Simulation summary

According to HSE06 on r2SCAN geometries, a Ga atom (bonded to 4 O; 3.19 Å from the defect) at an O vacancy (charge +2; the missing O was bonded to 3 Zn; nearest metals Zn at 1.8 Å, Zn at 1.9 Å, Ga at 3.0 Å, Ga at 3.1 Å and Ga at 3.2 Å) in a-Ga-Zn-O (cation ratio Ga:Zn = 1:2) (remark: such values missed their lab check; a learned potential made the glass; includes a lasting rearrangement of the glass; the sign means little, as η is near 1) has a quadrupole coupling C_Q of ⁷¹Ga of -17.3 MHz. According to r2SCAN meta-GGA, a Ga atom (bonded to 5 O; 3.17 Å from the defect) at interstitial H (charge +1; as a hydroxyl; nearest metals Ga at 2.4 Å, Ga at 2.5 Å, Zn at 2.9 Å, In at 3.1 Å and Ga at 3.2 Å) in amorphous InGaZnO_x (In/Ga/Zn molar ratio 1/2/1) (remark: such values missed their lab check; a learned potential made the glass) has a quadrupole coupling C_Q of ⁷¹Ga of -21.4 MHz and a field-gradient asymmetry η of 0.28. According to HSE06 on r2SCAN geometries, a Ga atom (bonded to 4 O; 2.91 Å from the defect) at an O vacancy holding one H (charge -1; as H on metal; the missing O was bonded to 1 In and 2 Ga; nearest metals Ga at 1.7 Å, In at 1.8 Å, Ga at 2.1 Å, Ga at 3.0 Å and Ga at 3.5 Å) in amorphous InGaZnO_x (In/Ga/Zn molar ratio 2/3/1) (remark: such values missed their lab check; a learned potential made the glass; the structure isn't a minimum in HSE06; metals trap two of the electrons, and in HSE06 such forms are almost never as stable as charge +1; includes a lasting rearrangement of the glass) has a quadrupole coupling C_Q of ⁷¹Ga of 20.1 MHz. At the r2SCAN meta-GGA level, a Ga atom (bonded to 4 O; to 5 O without the defect; 2.38 Å from the defect) at an O vacancy (charge +2; the missing O was bonded to 2 Ga and 1 Zn; nearest metals Ga at 1.6 Å, Ga at 2.4 Å, Zn at 2.7 Å, Ga at 3.0 Å and Ga at 3.5 Å) in amorphous InGaZnO_x (In/Ga/Zn molar ratio 1/4/1) (remark: such values missed their lab check; a learned potential made the glass; includes a lasting rearrangement of the glass) shows a quadrupole coupling C_Q of ⁷¹Ga of -11.3 MHz and a field-gradient asymmetry η of 0.81. At the r2SCAN with semicore states level, a Ga atom (bonded to 4 O at 1.79 to 1.89 Å) (the lower in coupling of 2 such) in a-Ga-Zn-O (cation ratio Ga:Zn = 2:1) (no defects, quench #3) (remark: such values missed their lab check; a learned potential made the glass; the sign means little, as η is near 1) shows a quadrupole coupling C_Q of ⁷¹Ga of -23.6 MHz. At the LAK on r2SCAN geometries level, a Ga atom (bonded to 4 O; to 5 O without the defect; 2.81 Å from the defect) at interstitial H (charge -1; as a hydroxyl; nearest metals Zn at 2.5 Å, Ga at 2.5 Å, Zn at 2.6 Å, Ga at 2.7 Å and Zn at 2.8 Å) in amorphous InGaZnO_x (In/Ga/Zn molar ratio 1/1/2) (remark: such values missed their lab check; a learned potential made the glass; metals trap two of the electrons, and in HSE06 such forms are almost never as stable as charge +1; includes a lasting rearrangement of the glass) shows a quadrupole coupling C_Q of ⁷¹Ga of 20.4 MHz. At the LAK on r2SCAN geometries level, a Ga atom (bonded to 6 O; to 5 O without the defect; 2.54 Å from the defect) at interstitial H (charge -1; as a hydroxyl; nearest metals In at 2.5 Å, In at 2.5 Å, Ga at 2.5 Å, Ga at 2.6 Å and In at 2.6 Å) in a-In-Ga-O (cation ratio In:Ga = 1:2) (remark: such values missed their lab check; a learned potential made the glass; metals trap two of the electrons, and in HSE06 such forms are almost never as stable as charge +1) shows a quadrupole coupling C_Q of ⁷¹Ga of -9.8 MHz. According to LAK on r2SCAN geometries, a Ga atom (bonded to 5 O; 3.94 Å from the defect) at an O vacancy holding one H (charge +1; as H on metal; the missing O was bonded to 2 In and 1 Ga; nearest metals Ga at 1.7 Å, In at 2.4 Å, In at 2.6 Å, In at 3.3 Å and In at 3.6 Å) in amorphous InGaZnO_x (In/Ga/Zn molar ratio 4/1/1) (remark: such values missed their lab check; a learned potential made the glass) has a quadrupole coupling C_Q of ⁷¹Ga of -11.2 MHz. According to LAK on r2SCAN geometries, a Ga atom (bonded to 4 O and 1 H; to 4 O without the defect; 2.09 Å from the defect) at interstitial H (charge -1; as H on metal; nearest metals In at 1.8 Å, Ga at 2.1 Å, In at 2.7 Å, In at 2.9 Å and In at 3.3 Å) in a-In-Ga-O (cation ratio In:Ga = 3:1) (remark: such values missed their lab check; a learned potential made the glass; usually not the lowest form at this charge) has a quadrupole coupling C_Q of ⁷¹Ga of 16.4 MHz. At the r2SCAN meta-GGA level, a Ga atom (bonded to 4 O; 3.25 Å from the defect) at an O vacancy holding one H (charge -1; as H on metal; the missing O was bonded to 1 In and 2 Ga; nearest metals Ga at 1.7 Å, In at 1.8 Å, Ga at 2.2 Å, Ga at 3.2 Å and Ga at 3.3 Å) in a-In-Ga-O (cation ratio In:Ga = 1:5) (remark: such values missed their lab check; a learned potential made the glass; metals trap two of the electrons, and in HSE06 such forms are almost never as stable as charge +1) shows a quadrupole coupling C_Q of ⁷¹Ga of 11.8 MHz and a field-gradient asymmetry η of 0.45. At the HSE06 on r2SCAN geometries level, a Ga atom (neighbours O at 1.83, 1.83 and 1.88 Å; H at 1.62 and 2.17 Å; nearest metal Ga at 3.05 Å; 1.62 Å from the defect) at an O vacancy holding two H (charge 0; as two H on metals; the missing O was bonded to 3 Ga; nearest metals Ga at 1.7 Å, Ga at 1.9 Å, Ga at 2.3 Å, Ga at 3.3 Å and Ga at 3.4 Å) in a-Ga-Zn-O (cation ratio Ga:Zn = 5:1) (remark: such values missed their lab check; a learned potential made the glass) shows a quadrupole coupling C_Q of ⁷¹Ga of 19.1 MHz and a field-gradient asymmetry η of 0.51. According to LAK on r2SCAN geometries, a Ga atom (bonded to 4 O; 3.50 Å from the defect) at an O vacancy with one H 3.9 Å away (charge -1; as H on metal; the missing O was bonded to 2 In and 1 Ga; the metals nearest to the vacant site are In at 1.6 Å, In at 2.0 Å, In at 2.9 Å, In at 3.5 Å and Ga at 3.5 Å) in amorphous InGaZnO4 of low density (5.24 g/cm³) (remark: such values missed their lab check; a learned potential made the glass; metals trap two of the electrons, and in HSE06 such forms are almost never as stable as charge +1) has a quadrupole coupling C_Q of ⁷¹Ga of -16.2 MHz.